DFT results

| Formula | Space group | Case | Method | Ionization potential [eV] |
|---|---|---|---|---|
| KSrSiTe3 | C2/m | (001) surface | DFT (r2SCAN) | 3.2 |
| Pb₂Ta₂O₇ | Cmc2₁ | (010) face | r2SCAN+rVV10 | 6.8 |